DFT results

(101) surface of α-cristobalite SiO<sub>2</sub> with a single-silanol density of 4.9 nm⁻², O atom (in C6H20HfN3O3Zr; bonded to Hf and Zr) of the adsorbed product of the step Hf-O-H* + Zr(NMe2)4 → Hf-O-Zr(NMe2)3* + HNMe2 (earlier: HfCl4 binds at O-H and loses Cl as HCl, then H2O replaces the grafted group's Cl with OH, releasing HCl (three times)), coverage 0.61 per nm²
functional: HSE06 ΔSCF on r2SCAN+rVV10 geometries
remark: its lab check passed, but had no case like this; the product may have lower forms
O 1s BE (vs. E<sub>vac</sub> of the adsorbate-free surface, one-point calibration to experiment): 535.48 eV
O 1s binding energy shift relative to the substrate peak: -2.47 eV

Mo self-diffusion along the coincidence interface of Mo(110) with Ta-terminated WC-type TaN(0001), matched at 15:14 surface cells, rotated by 0.4°, TaN strained by 1.4% and -0.7%
functional: r²SCAN
remark: this method missed its lab check; an idealized interface
activation energy for diffusion along [-111] (including any defect formation energy): 4.25 eV
activation energy for diffusion along [1-12] (including any defect formation energy): 4.01 eV

AlH3(N(CH3)3) adsorbed on Ir(111)
functional: RPBE//rev-vdW-DF2
remark: the same calculation in rev-vdW-DF2 missed its lab check
adsorption energy ΔE<sub>ads</sub> (exothermic negative): -3.33 eV
formation energy (reference phases: Al(s), CH<sub>4</sub>(g), NH<sub>3</sub>(g), H<sub>2</sub>(g)): 0.04 eV

tungsten monocarbide [P-6m2], freestanding 0.73 nm (11-20) film, 5 atomic layers, 300 K, current along [1-100]
functional: PBEsol + non-self-consistent spin-orbit coupling on rescaled r2SCAN geometries
remark: not checked against measurements; functionals differ widely on its moments
ballistic conductance divided by width (G<sub>b</sub>/W): 2.99 G₀/nm
area-specific ballistic conductance G<sub>bal</sub>/A: 0.319 ×10¹⁵ S/m²
ballistic conductance per unit area normalised by its bulk value: 1.07
σ/σ<sub>bulk</sub> (same constant τ): 0.557

SiMe4 adsorbed on Si(110), with one H on each top Si atom, coverage 0.80 per nm², intact
functional: r2SCAN+rVV10
Q<sub>Bader</sub>(adsorbate), net: -0.01 e
adsorption-induced change in vacuum level, ΔE<sub>vac</sub>: -0.03 eV

β-Si3N4 [P63/m], B on Si's site next to C on N's site, charge -1, spin 1/2, on the N site with 3 Si at a mean 1.73 Å, about Cs symmetry, nucleus: N with 3 Si at 1.72 to 1.74 Å, 2.92 Å from the atom with the most spin, mean of 2 alike
functional: HSE06
atomic p spin population ρ<sub>p</sub> (PAW sphere): 0.007 electrons

S⁺ fragment ion production via e⁻ + MoSF<sub>3</sub> → MoF<sub>3</sub> + S⁺ + 2e⁻ in the gas phase
functional: B2GP-PLYP-D3(BJ)//ωB97X-D3(BJ)
remark: not checked against measurements
minimum energy thermochemically required for the reaction at 0 K: 14.29 eV

the transition state of the gas-phase addition WO2Cl2 + NH3 → WO(NH2)(OH)Cl2, singlet path
functional: ωB97X-D3(BJ)
length of the breaking H–N bond: 1.41 Å
bond order (Mayer) of the H–N bond undergoing cleavage: 0.33
W-N distance (forming bond): 2.16 Å
Mayer bond order of the incipient W···N bond: 0.76
H-O distance (forming bond): 1.14 Å
Mayer bond order of the incipient H···O bond: 0.56

(0001)-oriented wurtzite Al<sub>0.67</sub>Sc<sub>0.33</sub>N between shorted (111)-oriented platinum electrodes, 8 cation planes thick, ordered alloy with zigzag chains of the rarer cation, fcc Pt strained to fit the film, abrupt single-domain model, with 1/3 N removed for each outermost cation at its top interface
functional: PBEsol on r2SCAN+rVV10 geometries
remark: not checked against measurements; a band edge may be pinned at the Fermi level; such voltages were far off in lab checks, mostly with the wrong sign
built-in bias V<sub>bi</sub> (TE minus BE electron barrier, D = 0): -0.91 V

a-InGaZnO (In:Ga:Zn = 2:1:1), 13 O atoms (those within 4 Å of the defect) at an O vacancy (charge 0; the missing O was bonded to 3 In and 1 Zn; nearest metals Zn at 1.7 Å, In at 1.8 Å, In at 2.2 Å, In at 2.6 Å and Zn at 3.5 Å)
functional: r²SCAN
remark: not checked against measurements; a learned potential made the glass
mean O 1s ΔBE (initial state, same atoms, defective minus defect-free): 0.05 eV

wurtzite gallium mononitride, O interstitial defect (O<sub>i</sub>), charge -1, spin 1/2, about Cs symmetry, nucleus: Ga with 4 N at 1.83 to 1.97 Å, 1.83 Å from the atom with the most spin
functional: DD-PBE0 on HSE06 geometries
remark: this charge is never the stable one
spin density integrated over the atom's Voronoi cell: -0.002 electrons

Sm-substituted polar orthorhombic ZrO<sub>2</sub> with Sm on 12.5% of cation sites and 3.12% of the O sites vacant to compensate it, stress-free, one quasi-random Zr28Sm4O62 cell, single domain, axis 1 the long one and 3 along the polarization as counted from fluorite
functional: PBEsol
remark: not checked against measurements; a more distorted form of the stress-free polar phase is lower
elastic stiffness constant C<sub>11</sub>: 315 GPa
elastic stiffness constant C<sub>22</sub>: 345 GPa
elastic stiffness constant C<sub>33</sub>: 361 GPa
elastic stiffness constant C<sub>23</sub>: 134 GPa
elastic stiffness constant C<sub>13</sub>: 120 GPa
elastic stiffness constant C<sub>12</sub>: 136 GPa

reaction Ni(CH<sub>2</sub>CHCH<sub>2</sub>)<sub>2</sub>* + H* → Ni(CH<sub>2</sub>CHCH<sub>2</sub>)* + CH<sub>3</sub>CHCH<sub>2</sub>* on the Al/Ni-terminated NiAl(110) surface
functional: r2SCAN+rVV10//rev-vdW-DF2
remark: this method puts whole depositions too far uphill
reaction energy relative to isolated adsorbed species, without coadsorbate interactions: -0.55 eV

SiI<sub>2</sub>N(C(CH<sub>3</sub>)(NCH<sub>3</sub>))(CH<sub>3</sub>) adsorbed on Si-terminated CoSi<sub>2</sub>(111)
functional: rev-vdW-DF2
minimum bond length from adsorbed-species nitrogen to surface silicon: 1.89 Å
minimum bond length from adsorbed-species silicon to surface cobalt: 2.22 Å
shortest silicon-silicon bond from adsorbate to surface: 2.84 Å
max. C-N bond length (adsorbate): 1.47 Å
intramolecular C–C bond length of the adsorbed species: 1.50 Å
nitrogen–silicon bond length in the adsorbate: 1.86 Å

gas-phase reaction SiMe2(NMe2)2 + H2O → SiMe2(NMe2)(OH) + HNMe2
functional: transition-state theory on PBE0-D3(BJ)
remark: not checked against measurements; the barrier from the reactants' complex may be much higher
log10 of the pseudo-first-order rate coefficient (s⁻¹) at 200 °C under 100 Pa of the co-reactant: -7.4
log10 of the pseudo-first-order rate coefficient (s⁻¹) at 300 °C under 100 Pa of the co-reactant: -5.7
log10 of the pseudo-first-order rate coefficient (s⁻¹) at 400 °C under 100 Pa of the co-reactant: -4.6

amorphous HfO2 with 6.7 OH per nm², reaction O-H* + HfCp(NMe2)3 → O-Hf(C5H5)(NMe2)2* + HNMe2 (HfCp(NMe2)3 = (cyclopentadienyl)tris(dimethylamido)hafnium) at a full inhibitor layer of methanethiol (bound by MeSH + OH* → CH3S* + H2O; 3.3 per nm²), less one molecule per cell,, 1.19 nm² cell, gas at 10 Pa
functional: transition-state theory on rev-vdW-DF2//r2SCAN+rVV10
remark: not checked against measurements; a spectator ligand has slipped on or left its metal; one patch of a glass that a learned potential made; with estimated vibrations
log10 of the net turnover frequency in s⁻¹ at 150 °C, neglecting competing reactions: 0.8
log10 of the net turnover frequency in s⁻¹ at 250 °C, neglecting competing reactions: -0.3
log10 of the net turnover frequency in s⁻¹ at 350 °C, neglecting competing reactions: -1.0

SiH<sub>3</sub>N(CH<sub>3</sub>)<sub>2</sub>(a) → N(CH<sub>3</sub>)<sub>2</sub>(a) + SiH<sub>3</sub>(a) on the tungsten (110) surface
functional: optB88-vdW//rev-vdW-DF2
remark: the same calculation in rev-vdW-DF2 missed its lab check; it probably has a faster way to split
intrinsic activation energy of the surface step, from the adsorbed reactant: 0.48 eV
energy of the activated complex relative to the reactant in the gas phase: -2.63 eV

layered hexagonal phase of GaN with a boron cation fraction of 8.33%, constrained to stay flat, clamped to the wurtzite phase's (0001) plane at +1% biaxial strain, one quasi-random Ga44B4N48 cell
functional: r²SCAN
remark: not checked against measurements
ΔE vs. wurtzite film: 439.0 meV per formula unit

bare W(110) compared with AlN(0001) terminated on its top Al atoms by NH<sub>2</sub> (three sites in four) and NH<sub>3</sub> (one site in four), initial uptake of tetrakis(dimethylamido)hafnium after the inhibitor acetylacetone (enol) (100 Pa; a full layer wherever it stays), precursor at 10 Pa
functional: transition-state theory on optB88-vdW//r2SCAN+rVV10 (no better than guessing on published processes)
remark: r2SCAN+rVV10 missed its lab check on sticking probabilities; first steps on ideal surfaces, not a film's selectivity; this approach missed its lab check on selectivity; uptake on W(110) may be too high
orders of magnitude by which uptake on W(110) is faster than on AlN at 150 °C: -13.6
orders of magnitude by which uptake on W(110) is faster than on AlN at 250 °C: -11.5
orders of magnitude by which uptake on W(110) is faster than on AlN at 350 °C: -10.0

surface Si vacancy on Sc/Si-terminated ScSi(001) (CrB structure), ideal cut
functional: r²SCAN
remark: not checked against measurements; may include the magnetism of the slab's underside; uses lower magnetic states in which it wasn't relaxed
E<sub>form</sub>^eff (T = 300 °C, vs. bulk crystal at exact stoichiometry): 0.76 eV

gas-phase reaction MgHCl → MgCl + H
functional: a collision-limit estimate on ωB97M(2)//PBE0-D3(BJ)
remark: not checked against measurements
upper bound on log10(k∞/s⁻¹) at 200 °C: -14.8
upper bound on log10(k∞/s⁻¹) at 300 °C: -9.4
upper bound on log10(k∞/s⁻¹) at 400 °C: -5.6

bare TiN(100) slab, RuO4 adsorbed on a full inhibitor layer of ethanol (bound by EtOH → C2H5O* + ½ H2; 6.7 per nm²), less one molecule per cell,, 1.78 nm² cell
functional: optB88-vdW//r2SCAN+rVV10
remark: not checked against measurements
adsorption energy for molecular (undissociated) adsorption, negative if favourable: -5.69 eV

Mo(110) with 3.6 O per nm² on its terrace, etch step *MoO + *O → MoO2(g) (the Mo is an adatom, and takes O from the terrace), 1.12 nm² cell
functional: rev-vdW-DF2//r2SCAN+rVV10
remark: not checked against measurements
activation energy: 0.33 eV
reverse activation energy from the adsorbed products: 0.51 eV

vanadium aluminium carbide [P6<sub>3</sub>/mmc], Si diffusion by exchange with a vacancy, on Al's site, paired with a vacancy of Al
functional: RPBE on r2SCAN geometries
remark: not checked against measurements; activation energies built on it missed their lab check
migration barrier within the (001) plane: 0.80 eV
peak energy of the highest impurity–vacancy exchange step, measured from the most strongly bound impurity–vacancy pair: 0.62 eV

a-InGaZnO (In:Ga:Zn = 10:1:1), O atom (bonded to 2 In, 1 Ga and 1 Zn; 3.90 Å from the defect) at interstitial H (charge +1; as a hydroxyl; nearest metals In at 2.5 Å, In at 2.6 Å, In at 2.7 Å, In at 2.9 Å and In at 3.1 Å)
functional: r²SCAN
remark: such values missed their lab check; a learned potential made the glass; includes a lasting rearrangement of the glass
C_Q (e²qQ/h) of ¹⁷O: 2.68 MHz
EFG tensor asymmetry: 0.51

F-modified Cu(111) (1.5 F nm⁻² added to the bare surface), recoil ejection of CuF from the surface, kick along the outward normal to the group CuF as a whole with ligands that it shared with its neighbours, which has 9 Cu-Cu and 2 F-Cu bonds to the surface and whose Cu lies 1.40 Å below the highest atom, 0.66 nm² cell at 0 K, one trajectory after a recoil of 5.423 eV
functional: r2SCAN molecular dynamics
remark: may be off, as the trajectory didn't conserve energy well
CuF height at 15.36 fs relative to its initial position: 0.540 Å
CuF height at 30.81 fs relative to its initial position: 1.03 Å
CuF height at 47.17 fs relative to its initial position: 1.51 Å
CuF height at 66.33 fs relative to its initial position: 2.00 Å
CuF height at 89.22 fs relative to its initial position: 2.51 Å
CuF height at 115.37 fs relative to its initial position: 3.01 Å

bare Ru(0001), ordered monolayer of the phosphonic acid C6H7O3P (R-PO(OH)2 → RPO3* + H2, R = phenyl), 3.17 molecules per nm², 1 per cell
functional: optB88-vdW on rev-vdW-DF2 geometries
remark: not checked against measurements
ΔE<sub>rxn</sub> per molecule (vs uncoated surface + gas, negative if favourable): -2.29 eV

clean monoclinic ZrO<sub>2</sub>(-111) surface, surface Zr atom (bonded to 7 O; 1.4 Å below the adsorbate-free surface's top heavy atom) beside reacted ClF3 (split into ClF (on O and Zr) and 2 × F (on Zr)), coverage 0.75 per nm²
functional: HSE06 ΔSCF on r2SCAN+rVV10 geometries
remark: its lab check passed, but had no case like this; its calibration, in a metal, may not carry over; other products may be lower; less sure for a transition metal in a compound
Zr 3d5/2 BE (vs. E<sub>vac</sub> of the adsorbate-free surface, one-point calibration to experiment): 186.84 eV

B2(ads) → 2 B(ads) on mixed-terminated (Al/Sc) Al<sub>3</sub>Sc(111)
functional: RPBE//rev-vdW-DF2
remark: the surface itself rearranges; an adsorbed atom has sunk below the surface; the saddle has no imaginary mode on a rigid slab
intrinsic activation energy of the surface step, from the adsorbed reactant: 2.79 eV

gas-phase dissociative ionization e⁻ + Ru(Me-amd) → Ru⁺ + Me-amd + 2 e⁻, Me-amd: N,N'-dimethylacetamidinato
functional: PBE0-D3(BJ)//ωB97X-D3(BJ)
remark: not checked against measurements; a ground state's spin is unsure; an atom's spin-orbit lowering may be too small
minimum energy thermochemically required for the reaction at 0 K: 9.98 eV

amorphous Ga-Zn-O with Ga:Zn = 1:5, O atom (bonded to 4 Zn; 3.38 Å from the defect) at an O vacancy (charge 0; the missing O was bonded to 4 Zn; nearest metals Zn at 1.6 Å, Zn at 1.7 Å, Zn at 1.7 Å, Zn at 1.9 Å and Zn at 3.7 Å)
functional: r²SCAN
remark: not checked against measurements; a learned potential made the glass; with the core hole its sign may differ
O 1s binding energy shift in the initial-state approximation, relative to the O mean in the pristine film: 0.41 eV
O 1s BE shift (initial state only, same atom, defective minus pristine): 0.00 eV

selenium–molybdenum neutral-atom pair in isolation, lowest electronic state found, spin-unrestricted
functional: scalar-relativistic r2SCAN
N<sub>α</sub> − N<sub>β</sub> at R = 0.35 Å: 0.00
N<sub>α</sub> − N<sub>β</sub> at R = 0.4 Å: 0.00
N<sub>α</sub> − N<sub>β</sub> at R = 0.45 Å: 2
N<sub>α</sub> − N<sub>β</sub> at R = 0.5 Å: 2
N<sub>α</sub> − N<sub>β</sub> at R = 0.6 Å: 0.00
N<sub>α</sub> − N<sub>β</sub> at R = 0.7 Å: 0.00